formula	symmetry	system	functional	remark	result
wurtzite ZnO	P63mc	Ag on Zn's site next to a vacancy of Zn, charge -1, atom: O with 3 Zn at 1.88 to 1.89 Å, 2.2 Å from the defect	HSE06 ΔSCF on r²SCAN geometries	such values missed their lab check	O 1s XPS chemical shift relative to the defect-free host -1.55 eV
layer of (100)-oriented o-Hf0.5Zr0.5O2 with an amorphous SiO2 underlayer	-	O atom (bonded to 2 Zr at 2.11 to 2.41 Å and 2 Hf at 2.16 to 2.27 Å; 2.2 Å from the defect's centre; 5.1 Å into the orthorhombic Hf0.5Zr0.5O2 from the interface) at an O vacancy (charge +2; 5.9 Å into the orthorhombic Hf0.5Zr0.5O2 from the interface) in a stack	PBEsol ΔSCF on HSE06 geometries	atoms' shifts narrowly missed their lab check; one small model of the interface; the alloy is an ordered stand-in	O 1s core-level shift (CLS) referenced to the same atom in the defect-free cell 0.48 eV; initial-state contribution to the O 1s core-level shift relative to the same atom without the defect 0.59 eV; final-state term of ΔEB(O 1s) relative to the same atom in the defect-free model -0.11 eV
(001)Si/SiO2 structure	-	O atom (bonded to 2 Si at 1.62 Å with an angle of 132°; 3.2 Å from the defect's centre; 3.0 Å into the amorphous SiO2 from the interface) at a Si dangling bond (backed by three Si, a model of the Pb1 centre) with added CH3 (charge 0; 0.5 Å into the amorphous SiO2 from the interface) in a stack	HSE06 ΔSCF	atoms' shifts narrowly missed their lab check; one small model of the interface	O 1s core-level shift (CLS) referenced to the same atom in the defect-free cell -0.02 eV
a-HfO2/a-InGa3Zn2O8 stack	-	O atom (bonded to 1 Ga at 1.90 Å and 2 Hf at 2.01 to 2.05 Å; 0.7 Å into the amorphous HfO2 from the interface) in a stack	PBEsol ΔSCF on HSE06 geometries	atoms' shifts narrowly missed their lab check; one small model of the interface	oxygen 1s binding energy minus its average over the interior of the amorphous HfO2 layer 0.85 eV; O 1s XPS shift (initial-state part, referenced to the average peak position inside the amorphous HfO2 film) 0.65 eV; total minus initial-state O 1s core-level shift (both relative to the mean line inside the amorphous HfO2) 0.20 eV
amorphous In2O3 (a-In2O3)	-	O atom (of a hydroxyl; neighbours In at 2.12 Å (which has 5 O), In at 2.19 Å (6 O); H at 0.988 Å; 0.99 Å from the defect) at interstitial H (charge +1; as a hydroxyl; nearest metals In at 2.5 Å, In at 2.6 Å, In at 2.7 Å, In at 2.8 Å and In at 3.0 Å)	r²SCAN ΔSCF	a learned potential made the glass; without the cell's charged background, about 0.2 eV higher per unit of positive charge	ΔEB(O 1s) with respect to the pristine-film O average 1.37 eV
Ru(0001), with a quarter layer of O in hcp hollows (2×2)	-	O atom (bonded to C and Si) of intact adsorbed (3-aminopropyl)triethoxysilane, coverage 0.57 per nm²	PBEsol ΔSCF on r²SCAN+rVV10 geometries	not checked against measurements; the hole is probably overscreened in this small cell	core-level O 1s binding-energy shift (relative to O bonded to C and Si in gaseous APTES, after adding the adsorbate-free surface's work function) 0.65 eV
a-In-Ga-O (cation ratio In:Ga = 2:1)	-	O atom (neighbours Ga at 1.92 Å (which has 4 O), Ga at 2.02 Å (4 O), In at 2.32 Å (6 O), In at 2.41 Å (7 O); 2.63 Å from the defect) at an O vacancy with one H 4.4 Å away (charge +1; as H on metal; the missing O was bonded to 1 In and 2 Ga; the metals nearest to the vacant site are Ga at 2.1 Å, Ga at 2.5 Å, In at 2.7 Å, In at 3.1 Å and Ga at 3.2 Å)	HSE06 ΔSCF on r²SCAN geometries	not checked against measurements; a learned potential made the glass; without the cell's charged background, about 0.2 eV higher per unit of positive charge	ΔEB(O 1s) with respect to the pristine-film O average 0.14 eV
amorphous InGaZnO4 (a-InGaZnO4)	-	O atom (neighbours Ga at 1.86 Å (which has 3 O), Ga at 1.88 Å (5 O), Zn at 1.92 Å (5 O); 2.76 Å from the defect) at an O vacancy holding one H (charge -1; as H on metal; the missing O was bonded to 1 In, 2 Ga and 1 Zn; nearest metals Ga at 1.5 Å, Zn at 1.7 Å, In at 2.4 Å, Ga at 2.5 Å and Ga at 2.9 Å)	HSE06 ΔSCF on r²SCAN geometries	not checked against measurements; a learned potential made the glass; it may ionize in a larger cell; metals trap two of the electrons, and in HSE06 such forms are almost never as stable as charge +1; without the cell's charged background, about 0.2 eV higher per unit of positive charge	ΔEB(O 1s) with respect to the pristine-film O average -0.23 eV
a-In-Ga-O (cation ratio In:Ga = 1:5)	-	O atom (neighbours Ga at 1.85 Å (which has 4 O), Ga at 1.87 Å (4 O), In at 2.19 Å (6 O)), quenched, defect-free, sample ID 5	HSE06 ΔSCF on r²SCAN geometries	not checked against measurements; a learned potential made the glass	ΔEB(O 1s) with respect to the pristine-film O average 0.11 eV
a-In-Zn-O (cation ratio In:Zn = 1:5)	-	O atom (of a hydroxyl; neighbours Zn at 2.04 Å (which has 4 O), Zn at 2.06 Å (4 O), In at 2.47 Å (6 O); H at 0.989 Å; 0.99 Å from the defect) at interstitial H (charge +1; as a hydroxyl; nearest metals Zn at 2.4 Å, Zn at 2.4 Å, Zn at 2.5 Å, In at 2.7 Å and Zn at 2.7 Å)	r²SCAN ΔSCF	a learned potential made the glass; without the cell's charged background, about 0.2 eV higher per unit of positive charge	ΔEB(O 1s) with respect to the pristine-film O average 1.15 eV
a-In-Zn-O (cation ratio In:Zn = 1:2)	-	O atom (neighbours Zn at 1.93 Å (which has 4 O), In at 2.05 Å (5 O), In at 2.13 Å (6 O); 3.23 Å from the defect) at an O vacancy (charge +2; the missing O was bonded to 3 Zn; nearest metals Zn at 2.1 Å, Zn at 2.2 Å, Zn at 2.8 Å, Zn at 2.8 Å and Zn at 3.2 Å)	LAK ΔSCF on r²SCAN geometries	not checked against measurements; a learned potential made the glass; without the cell's charged background, about 0.2 eV higher per unit of positive charge	ΔEB(O 1s) with respect to the pristine-film O average -0.89 eV
a-In-Zn-O (cation ratio In:Zn = 2:1)	-	O atom (neighbours In at 2.06 Å (which has 5 O), In at 2.18 Å (6 O), In at 2.19 Å (5 O), In at 2.25 Å (5 O); 2.39 Å from the defect) at an O vacancy holding two H (charge 0; as two H on metals; the missing O was bonded to 4 In; nearest metals In at 1.9 Å, In at 2.1 Å, In at 2.4 Å, In at 2.6 Å and In at 3.4 Å)	HSE06 ΔSCF on r²SCAN geometries	not checked against measurements; a learned potential made the glass	ΔEB(O 1s) with respect to the pristine-film O average 0.36 eV
a-InGaZnO (In:Ga:Zn = 5:1:6)	-	O atom (neighbours Ga at 1.87 Å (which has 4 O), In at 2.13 Å (6 O), In at 2.35 Å (6 O), In at 2.43 Å (5 O)), quenched, defect-free, sample ID 7	LAK ΔSCF on r²SCAN geometries	not checked against measurements; a learned potential made the glass	ΔEB(O 1s) with respect to the pristine-film O average 0.18 eV
m-zirconium oxide	-	gallium–gallium defect pair (Ga_Zr–Ga_Zr), charge 0, atom: O with 1 O at 1.50 Å, 1 Ga at 1.91 Å and 1 Zr at 2.78 Å, 1.9 Å from the defect	r²SCAN ΔSCF	such values missed their lab check	ΔEB(O 1s) relative to the same site in the perfect lattice 2.31 eV; O 1s core-level binding energy shift relative to the average over O sites in the perfect crystal 2.09 eV; initial-state term of ΔEB(O 1s) (defective minus perfect crystal, same site) 2.21 eV; core-hole screening component of the oxygen 1s XPS chemical shift vs. the same crystallographic site in the defect-free crystal 0.10 eV
a-Al2O3/a-In3GaZn2O8 stack	-	O atom (bonded to 1 Zn at 1.94 Å, 1 Ga at 1.99 Å and 1 In at 2.19 Å; 3.1 Å from the defect's centre; 2.7 Å into the amorphous In3GaZn2O8 from the interface) at an O vacancy with added N (charge -1; 0.1 Å into the amorphous In3GaZn2O8 from the interface) in a stack	HSE06 ΔSCF	atoms' shifts narrowly missed their lab check; one small model of the interface	core-level shift (CLS) of O 1s from its mean binding energy inside the pristine (defect-free) amorphous In3GaZn2O8 -0.23 eV
a-Al2O3/a-InGaZn4O7 stack	-	O atom (bonded to 3 Al at 1.80 to 1.90 Å; 1.9 Å from the defect's centre; 3.8 Å into the amorphous Al2O3 from the interface) at an O vacancy (charge +2; 5.1 Å into the amorphous Al2O3 from the interface) in a stack	HSE06 ΔSCF	atoms' shifts narrowly missed their lab check; one small model of the interface; includes a wider rearrangement of the stack	core-level shift (CLS) of O 1s from its mean binding energy inside the pristine (defect-free) amorphous Al2O3 2.07 eV
C-type yttrium(III) oxide	-	vacancy–germanium defect pair (Vac_O–Ge_Y), charge +3, on the Y site with 6 O at 2.25 to 2.33 Å, atom: O with 1 Ge at 1.81 Å and 3 Y at 2.37 to 2.72 Å, 1.8 Å from the defect	r²SCAN ΔSCF	such values missed their lab check	O 1s XPS chemical shift relative to the defect-free host 1.89 eV; O 1s BE shift due to initial-state effects, relative to the perfect lattice 1.94 eV; ΔEB(O 1s) due to final-state effects (vs. the pristine host) -0.05 eV
a-InGaZnO (In:Ga:Zn = 1:3:6)	-	O atom (neighbours Ga at 1.84 Å (which has 4 O), Zn at 1.91 Å (4 O), Zn at 1.96 Å (4 O); 3.57 Å from the defect) at an O vacancy holding one H (charge -1; as H on metal; the missing O was bonded to 2 Ga and 1 Zn; nearest metals Ga at 1.7 Å, Zn at 1.9 Å, Ga at 2.5 Å, Zn at 3.2 Å and Ga at 3.3 Å)	HSE06 ΔSCF on r²SCAN geometries	not checked against measurements; a learned potential made the glass; it may ionize in a larger cell; metals trap two of the electrons, and in HSE06 such forms are almost never as stable as charge +1; without the cell's charged background, about 0.2 eV higher per unit of positive charge	ΔEB(O 1s) with respect to the pristine-film O average -0.73 eV
amorphous HfO2 film on a monolayer of MoS2	-	O atom (bonded to 2 Hf at 1.97 to 1.98 Å with an angle of 102°; 0.0 Å from the defect's centre; 1.2 Å into the amorphous HfO2 from the interface) at an O dangling bond (backed by two Hf) (charge -1; 1.2 Å into the amorphous HfO2 from the interface) in a stack	HSE06 ΔSCF on HSE06+D3(BJ) geometries	atoms' shifts narrowly missed their lab check; one small model of the interface	O 1s core-level shift (CLS) referenced to the same atom in the defect-free cell -2.68 eV
bare Pt(111)	-	O atom (in C5MoO5; bonded to C; O-C 1.13 Å) of reacted Mo(CO)6 (split into C5MoO5 (on Pt) and CO (on Pt)), coverage 0.94 per nm²	RPBE ΔSCF on r²SCAN+rVV10 geometries	not checked against measurements; other products may be lower; a charge-transfer final state, so the main line may lie higher	O 1s XPS chemical shift (work function of the adsorbate-free surface added) from O bound to C in gas-phase molybdenum hexacarbonyl -1.48 eV
TiN(001)/a-ZrO2/TiN(001) MIM structure with 5.2 added oxygen atoms per nm²	-	added O atom (bonded to 5 Ti at 2.10 to 2.22 Å; 2.3 Å into the electrode from the electrode's outer plane) at interstitial O (2.3 Å into the electrode from the electrode's outer plane) in a stack	PBEsol ΔSCF on r²SCAN geometries	atoms' shifts narrowly missed their lab check; one small model of the interface; includes a wider rearrangement of the stack; atoms move off their sites; the shift's zero is unsure by a few tenths of an eV; includes this model's interface dipole	shift in the oxygen 1s core-electron binding energy from its mean between 3 and 5.5 Å from the metal in defect-free amorphous ZrO2 0.87 eV; O 1s initial-state BE shift relative to the average for atoms between 3 and 5.5 Å from the metal in pristine amorphous ZrO2 1.52 eV; final-state contribution to the O 1s core-level shift relative to the average line 3 to 5.5 Å from the metal in defect-free amorphous ZrO2 -0.65 eV
(001)Si/HfO2 structure	-	O atom (bonded to 1 P at 1.66 Å and 1 Si at 1.68 Å with an angle of 148°; bonded to the added P; at the interface) at a Si dangling bond (backed by two Si and one O) with P in place of the Si (charge 0; 0.4 Å into the Si from the interface) in a stack	HSE06 ΔSCF	atoms' shifts narrowly missed their lab check; one small model of the interface	core-level shift (CLS) of O 1s from its mean binding energy inside the pristine (defect-free) amorphous HfO2 1.12 eV
hydroxylated hexagonal La2O3(0001), with 10.0 OH per nm²	-	O atom (in C4H13N2OTi; bonded to H and Ti; accepting an H bond from O) of the adsorbed product of the step O-Ti(NMe2)3* + H2O → O-Ti(NMe2)2(OH)* + HNMe2 (earlier: Ti(NMe2)4 binds at O-H and loses NMe2 as HNMe2), coverage 0.83 per nm²	PBEsol ΔSCF on r²SCAN+rVV10 geometries	not checked against measurements; one of several forms of this termination; the surface is metastable, as it has a lower form; the product may have lower forms; a little less sure, as it converged slowly	shift in O 1s core ionisation energy relative to oxygen attached to 2 H in H2O gas -4.99 eV
amorphous Ga-Zn oxide (Ga:Zn = 1:1)	-	O atom (neighbours Ga at 1.86 Å (which has 4 O), Ga at 1.88 Å (4 O), Zn at 2.04 Å (4 O); 3.5 Å from the defect) at an O vacancy (charge 0; the missing O was bonded to 2 Ga and 1 Zn; nearest metals Ga at 1.2 Å, Ga at 1.7 Å, Zn at 2.7 Å, Ga at 3.1 Å and Zn at 3.3 Å)	r²SCAN ΔSCF	not checked against measurements; a learned potential made the glass	ΔEB(O 1s) with respect to the pristine-film O average 0.27 eV
amorphous In-Ga-Zn oxide (In:Ga:Zn = 1:2:1)	-	O atom (of a hydroxyl; neighbours Ga at 1.87 Å (which has 4 O), Ga at 1.89 Å (5 O); H at 1.016 Å; 1.02 Å from the defect) at interstitial H (charge +1; as a hydroxyl; nearest metals Ga at 2.3 Å, Ga at 2.6 Å, In at 2.7 Å, Ga at 2.8 Å and In at 3.0 Å)	r²SCAN ΔSCF	a learned potential made the glass; without the cell's charged background, about 0.2 eV higher per unit of positive charge	ΔEB(O 1s) with respect to the pristine-film O average 1.28 eV
amorphous HfO2 and amorphous SiO2 between TiN(001) electrodes with 1.7 more O per nm²	-	O atom (bonded to 3 Hf at 2.07 to 2.45 Å and 1 Ti at 2.10 Å; 3.3 Å from the defect's centre; 2.0 Å into the amorphous HfO2 from the electrode's outer plane) at interstitial H (4.0 Å into the amorphous HfO2 from the electrode's outer plane) in a stack	PBEsol ΔSCF on r²SCAN geometries	atoms' shifts narrowly missed their lab check; one small model of the interface; the stack has a lower, rebuilt form; includes a wider rearrangement of the stack; the shift's zero is unsure by a few tenths of an eV	shift in the oxygen 1s core-electron binding energy from its mean between 3 and 5.5 Å from the metal in defect-free amorphous HfO2 -0.27 eV; O 1s initial-state BE shift relative to the average for atoms between 3 and 5.5 Å from the metal in pristine amorphous HfO2 0.01 eV; final-state contribution to the O 1s core-level shift relative to the average line 3 to 5.5 Å from the metal in defect-free amorphous HfO2 -0.28 eV
aminated (001) surface of monoclinic HfO2 with 3.8 bridging NH2 and 3.8 bridging OH groups per nm²	-	O atom (bonded to N and Hf of the surface) of adsorbed atomic O, at a coverage of 0.95/nm²	r²SCAN ΔSCF on r²SCAN+rVV10 geometries	not checked against measurements; the surface is metastable, as it has a lower form; at best metastable, as a reacted form is lower; a bond of the surface opens	shift in O 1s core ionisation energy relative to oxygen attached to 2 H in H2O gas -4.19 eV; initial-state component of the O 1s binding energy shift with respect to O coordinated by 2 H atoms in gaseous H2O -0.82 eV; O 1s BE shift due to final-state effects, referenced to O with 2 bonded H neighbors in H2O vapor -3.37 eV
a-InGaZnO (In:Ga:Zn = 4:2:3)	-	O atom (neighbours In at 2.11 Å (which has 5 O), In at 2.11 Å (5 O), In at 2.12 Å (5 O); 2.59 Å from the defect) at an O vacancy (charge +2; the missing O was bonded to 4 In; nearest metals In at 2.3 Å, In at 2.5 Å, In at 2.6 Å, Zn at 3.2 Å and In at 3.4 Å)	HSE06 ΔSCF on r²SCAN geometries	not checked against measurements; a learned potential made the glass; without the cell's charged background, about 0.2 eV higher per unit of positive charge	ΔEB(O 1s) with respect to the pristine-film O average -0.19 eV
a-Ga-Zn-O (cation ratio Ga:Zn = 5:1)	-	O atom (neighbours Ga at 1.91 Å (which has 4 O), Ga at 1.92 Å (4 O), Ga at 1.95 Å (5 O); 1.63 Å from the defect) at an O vacancy (charge +2; the missing O was bonded to 2 Ga and 1 Zn; nearest metals Ga at 1.8 Å, Zn at 2.4 Å, Ga at 2.5 Å, Ga at 3.2 Å and Ga at 3.5 Å)	HSE06 ΔSCF on r²SCAN geometries	not checked against measurements; a learned potential made the glass; without the cell's charged background, about 0.2 eV higher per unit of positive charge	ΔEB(O 1s) with respect to the pristine-film O average 0.55 eV
clean Cu2O(111)	-	O atom (bonded to C; one of 5 alike) of intact adsorbed Mo(CO)6, at a coverage of 0.81/nm²	HSE06 ΔSCF on r²SCAN+rVV10 geometries	not checked against measurements; another termination may be more stable; the surface is metastable, as it has a lower form; partly dissociated, with a bond stretched by over 18%; includes a rearrangement of the slab; a bond of the surface opens; less sure, as electrons probably drifted into a level that the hole pulls down	shift in O 1s binding energy from O bonded to C in gaseous hexacarbonylmolybdenum -1.18 eV
a-InGaZnO (In:Ga:Zn = 1:4:1)	-	O atom (of a hydroxyl; neighbours Ga at 1.97 Å (which has 4 O), Ga at 1.97 Å (5 O); H at 0.983 Å; 0.98 Å from the defect) at interstitial H (charge +1; as a hydroxyl; nearest metals Ga at 2.4 Å, Ga at 2.4 Å, Ga at 2.7 Å, In at 3.1 Å and Ga at 3.1 Å)	r²SCAN ΔSCF	a learned potential made the glass; without the cell's charged background, about 0.2 eV higher per unit of positive charge	ΔEB(O 1s) with respect to the pristine-film O average 1.50 eV
a-Ga-Zn-O (cation ratio Ga:Zn = 1:2)	-	O atom (neighbours Zn at 1.89 Å (which has 4 O), Zn at 1.92 Å (4 O), Zn at 1.94 Å (3 O), Zn at 2.14 Å (4 O); 3.03 Å from the defect) at interstitial H (charge -1; as H on metal; nearest metals Zn at 1.6 Å, Zn at 2.0 Å, Zn at 2.7 Å, Zn at 2.9 Å and Zn at 3.0 Å)	LAK ΔSCF on r²SCAN geometries	not checked against measurements; a learned potential made the glass; usually not the lowest form at this charge; includes a lasting rearrangement of the glass; without the cell's charged background, about 0.2 eV higher per unit of positive charge	ΔEB(O 1s) with respect to the pristine-film O average -0.13 eV